SevenNet-0 (machine-learned potential) gives orthorhombic MnNiO2 (space group Cmmm, #65) a minimum optical phonon frequency ω_min at the Γ point (imaginary modes negative) of -114.4 cm-1.
PBEsol predicts that trigonal Cu2F6Ti (space group P-31m, #162) (remark: doubtful) has a relative permittivity εr (electronic contribution, averaged over directions) of 8.371 and an isotropically averaged refractive index n(λ → ∞) of 2.893.
r²SCAN gives rhombohedral Hf2PtV3 (space group R-3m, #166) (uniaxial strain ∥ [0001]: +1.5%) a N(E) within ~0.2 eV of EF of 0.755 states/eV per atom, a strain energy of 2.455 meV atom⁻¹ and a σ (uniaxial, tension positive) of 3.467 GPa.
PBEsol predicts that hexagonal MgRh5 (space group P-62m, #189) has a N(E) within ~0.2 eV of EF of 1.217 states/eV per atom, a GH of 100.6 GPa, a VRH-averaged elastic modulus E of 261.6 GPa, a second-order elastic constant C11 of 366.4 GPa, a second-order elastic constant C12 of 146.5 GPa and a second-order elastic constant C13 of 137.5 GPa.
vdW-DF-cx predicts that rhombohedral N2ScZr (space group R-3m, #166) has a N(E) within ~0.2 eV of EF of 0.248 states/eV per atom and an average vF of 7.946 10⁵ m/s.
HSE06 predicts that rhombohedral Hf2LaNaO6 (space group R3, #146) has a minimum optical phonon frequency ω_min at the Γ point (imaginary modes negative) of 90.26 cm-1.
r2SCAN+rVV10 predicts that monoclinic CaI6Pb2 (space group C2/m, #12) has a minimum optical phonon frequency ω_min at the Γ point (imaginary modes negative) of 17.74 cm-1.
r²SCAN predicts that monoclinic AgBr3Pb (space group Pm, #6) (+2.4% biaxial strain in (001), no Poisson relaxation) has a strain energy of 5.469 meV atom⁻¹ and an average in-plane normal stress (+ tensile, − compressive) of 0.899 GPa.
MACE-MPA-0 (machine-learned potential) gives rhombohedral BaSnO3 (barium metastannate) (space group R-3c, #167) an enthalpy of formation of -2.33 eV atom⁻¹.
PET-MAD-S 1.6 (machine-learned potential) gives orthorhombic AlBGaP3 (space group Imm2, #44) (remark: without LO-TO splitting) a highest Γ-point phonon frequency of 662 cm-1.
PBEsol predicts that monoclinic Cl4K2RbTl (space group P2/m, #10) has an enthalpy of formation of -1.74 eV atom⁻¹.
Stillinger-Weber (force field) predicts that orthorhombic ordered Zn0.5Cd0.5S0.25Se0.5Te0.25 (space group Amm2, #38) has a GH of 31.84 GPa, a VRH-averaged elastic modulus E of 81.96 GPa, a highest phonon frequency at q = 0 for the cell used in the calculation of 403.4 cm-1, a mixing energy relative to Cd4SSe2Te and Zn4SSe2Te in the Amm2 structure of 17.39 meV atom⁻¹, a νH of 0.287 and a longitudinal sound speed in the polycrystalline material of 4.441 km/s.
HSE06 predicts that tetragonal Cu4Si (space group I4/m, #87) (uniaxial strain ∥ [001]: +1.5%) has a volume of 12.0 Å3/atom.
SevenNet-0 (machine-learned potential) gives tetragonal FeMn3Rh2 (space group P4/mmm, #123) a minimum optical phonon frequency ω_min at the Γ point (imaginary modes negative) of 109.9 cm-1.
PET-OMAD-S+D3(BJ) (machine-learned potential) gives Ca3CdO4 (space group Pmmm) (-1.5% biaxial strain in the (001) plane) a strain energy of 4.580 meV atom⁻¹ and an average in-plane normal stress (+ tensile, − compressive) of -3.812 GPa.
PET-OMat-S (machine-learned potential) predicts that trigonal Ag2AuSn2 (space group P3m1, #156) has a volume of 22.9 Å3/atom.
PBEsol predicts that tetragonal ZnSnP2 (zinc tin diphosphide) (space group P-4m2, #115) (-2% biaxial strain parallel to (001)) has a volume of 21.8 Å3/atom.
r2SCAN+SOC gives monoclinic As3La6PSe2 (space group C2, #5) an enthalpy of formation of -2.04 eV atom⁻¹.
PBEsol predicts that Cu5In (space group C2/m) (remark: without LO-TO splitting) has a highest Γ-point phonon frequency of 237 cm-1.
PBEsol predicts that tetragonal Pd2TaZn (space group P4/mmm, #123) has an enthalpy of formation of -0.47 eV atom⁻¹.
PBEsol gives tetragonal As2Sc3Zr (space group P-4m2, #115) a minimum optical phonon frequency ω_min at the Γ point (imaginary modes negative) of 124.3 cm-1, an ab-plane electron-phonon resistivity at 300 K of 38.34 uOhm cm, a phonon-limited resistivity along the c axis at 300 K of 106.3 uOhm cm, a λ of 0.359 and a mean free path le of conduction electrons at 300 K of 3.659 nm.
GAM gives monoclinic LuO3Y (space group P2/m, #10) an enthalpy of formation of -3.04 eV atom⁻¹.
mBJ gives trigonal ordered AlP0.5As0.5 (space group P3m1, #156) (uniaxial strain ∥ [0001]: -1.5%) a calculated smallest direct gap of 2.570 eV.
r²SCAN predicts that tetragonal ordered AlAs0.5Sb0.5 (space group I-42d, #122) (-1.2% biaxial strain parallel to (001)) has a lattice constant a of 5.862 angstrom, a length of lattice vector c of 11.95 angstrom, a ρ of 4.053 g/cm3, a mean nearest-neighbour distance of 2.513 angstrom, a shortest Sb nearest-neighbour distance of 2.649 angstrom and a maximum first-shell bond length around antimony of 2.649 angstrom.
PBEsol gives hexagonal Ga3Ge2ZnZr3 (space group P-62m, #189) a calculated band gap of 0.00 eV.
PBEsol gives tetragonal ordered Mg0.25Cd0.25Zn0.5 (space group I-4m2, #119) a bulk modulus B of 62 GPa.
r2SCAN+rVV10 predicts that tetragonal BaLiSr (space group I4mm, #107) has an enthalpy of formation of 0.02 eV atom⁻¹.
LDA predicts that 10H-ZnS (space group P63mc) (+0.75% biaxial strain in the (11-20) plane) has a calculated band gap of 1.85 eV. In experiments on unstrained ZnS (β, F-43m), the band gap is 3.54 eV (300 K).
r2SCAN+rVV10 predicts that trigonal Ga2MnRu3 (space group P-3m1, #164) has a volume of 13.2 Å3/atom.
MACE-MPA-0 (machine-learned potential) gives Gd3As2Bi (space group P-3m1) a GH of 36.66 GPa, a VRH-averaged elastic modulus E of 92.63 GPa, a second-order elastic constant C11 of 109.5 GPa, a second-order elastic constant C12 of 34.19 GPa, a second-order elastic constant C13 of 50.47 GPa and a second-order elastic constant C33 of 97.86 GPa.
r²SCAN predicts that cubic AgNNi3 (space group Pm-3m, #221) (+1.5% biaxial strain parallel to (001)) has a net spin moment of 0.24 μB per atom.
PBEsol predicts that monoclinic GaN3Sc2 (space group C2/m, #12) has an enthalpy of formation of -1.39 eV atom⁻¹.